DFT results

Ho2Ni3B6 (No. 65)
functional: LDA
spin-fluctuation contribution μs to the electron-electron repulsion: 0.27

rocksalt PaAs
functional: anisotropic Eliashberg theory in PBEsol
superconducting transition temperature from anisotropic Eliashberg theory: 0.0 K

Rh2Be (No. 139)
functional: phonons alone in r²SCAN, at 300 K
electron λ_mfp (300 K, r2SCAN): 3.8 nm

Sn2SBr2 (P-3m1)
functional: HSE06
calculated minimum direct band gap: 1.23 eV

KLa2BiO6 (P-3m1)
functional: r2SCAN
ΔEf: -2.37 eV per atom

Ni5Te4 (No. 25)
functional: r2SCAN
volume: 19.1 Å³/atom

Ba3Zr2S7 (No. 139)
functional: r²SCAN+rVV10
min. optical phonon freq.: 37 cm^-1
highest optical phonon frequency for q → 0 including the nonanalytic term: 432 cm^-1

PbGeTeO6 (No. 149)
functional: r²SCAN+rVV10, an upper bound
polar well depth: 0.0 meV per atom
polarization switching barrier: 0.0 meV per atom

NbPt (No. 123)
functional: r²SCAN, from the optical spectrum
Drude plasma frequency: 6.66 eV

RhSeCl (No. 12)
functional: r²SCAN+rVV10
conduction-band effective mass: 0.63 m0

Ca2LaSbO6 (No. 7)
functional: r²SCAN, at 300 K with vibrations
phonon-corrected volume V at room temperature from the r2SCAN meta-GGA: 13.81 Å³/atom

K2NaAlAs2 (Ibam)
functional: r2SCAN
high-frequency dielectric constant ε∞ (r2SCAN): 5.74

Cs2ZnGeCl6 (No. 160)
functional: r²SCAN+rVV10
theoretical density: 3.84 g/cc
cohesive energy (E_coh): 3.22 eV per atom

NaBaTl7 (No. 187)
functional: r2SCAN
ΔEf: -0.20 eV per atom

HfCdBi (No. 129)
functional: anisotropic Eliashberg theory in PBEsol
superconducting transition temperature from anisotropic Eliashberg theory: 0.0 K

RbNaPbO3 (No. 15)
functional: DD-r²SCANH with spin-orbit coupling
smallest vertical gap relative to the band gap Eg, both from DD-r2SCANH: 0.00 eV

rocksalt dysprosium monosulfide
functional: r²SCAN, from the optical spectrum
Drude plasma frequency: 7.14 eV

RhCuAl2 (No. 123)
functional: PBEsol
phonon-limited electrical resistivity at room temperature in the lowest-resistivity direction: 8.65 uOhm cm
ρ_max/ρ_min over crystal directions: 1.33
resistivity due to phonon scattering at 77 K, calculated with Ziman's formula: 1.84 uOhm cm
phonon-limited temperature coefficient of resistivity α (300 K): 0.36 % per K
Drude relaxation time at room temperature: 12.8 fs
plasma frequency (PBEsol): 6.08 eV

K3CuAu2As2 (No. 12)
functional: r2SCAN
theoretical density: 5.70 g/cc
energy above the lowest-energy combination of other phases: -10 meV per atom
cohesive energy (E_coh): 2.91 eV per atom

Lu2CoCuB8 (Amm2)
functional: PET-OMat, Reuss's bound at 300 K, on a structure that the potential relaxed and DFT didn't
Reuss bulk modulus at room temperature from a machine-learning interatomic potential: 184.6 GPa

strontium disilicide (SrSi2) (No. 191)
functional: r2SCAN
net magnetization: 0.00 μB per atom

KNb3O7 (No. 119)
functional: r2SCAN
ΔEf: -2.74 eV per atom

Mg3ScAl5Si3N12 (P1)
functional: r2SCAN
ΔEf: -1.51 eV per atom

LiCa2NiN2 (Pmmm)
functional: PBEsol
phonon-limited electrical resistivity at room temperature in the lowest-resistivity direction: 1.04 uOhm cm
ρ_max/ρ_min over crystal directions: 147.52
resistivity due to phonon scattering at 77 K, calculated with Ziman's formula: 0.22 uOhm cm
phonon-limited temperature coefficient of resistivity α (300 K): 0.47 % per K
Drude relaxation time at room temperature: 149.0 fs
plasma frequency (PBEsol): 3.29 eV

LiHf2TiN4 (No. 119)
functional: r2SCAN
theoretical density: 9.22 g/cc
cohesive energy (E_coh): 6.52 eV per atom
Fermi-level density of states: 0.16 per eV per atom

InGa2Se3 (No. 12)
functional: r²SCAN+rVV10
calculated Kane energy at the minimum direct band gap: 2.67 eV

HgB2S4 (P-1)
functional: r²SCAN+rVV10
volume: 21.7 Å³/atom

Ca3BiBr3 (Pm-3m)
functional: HSE06
calculated minimum direct band gap: 2.40 eV

eskolaite (chromium(III) oxide)
functional: r²SCAN+U+rVV10
DOS effective mass of electrons mde: 9.27 m0
smallest splitting between the lowest and next conduction bands near the conduction band minimum: 0.10 eV
lightest principal electron mass: 2.80 m0
electron effective mass in the heaviest direction: 3.12 m0
interband spacing to the next-higher band at the electron band edge: 0.47 eV
hole density-of-states effective mass: 18.01 m0

Sc2SnN (No. 194)
functional: phonons alone in r²SCAN, at 300 K
electron λ_mfp (300 K, r2SCAN): 11.9 nm

PaON (F-43m)
functional: the Bethe-Salpeter equation (on r²SCAN's bands)
Eb^BSE (lowest singlet exciton): 0.267 eV
energy offset ΔE of the lowest optically bright exciton from the lowest singlet state: 54 meV
total oscillator strength per unit volume of the lowest-energy bright exciton: 2.11 per nm³
f_osc (first bright exciton, optimal polarization): 2.1 per nm³
E(S1) − E(T1): 95.7 meV

CsRbBr6 (No. 4)
functional: r2SCAN
calculated Kane energy at the minimum direct band gap: 0.07 eV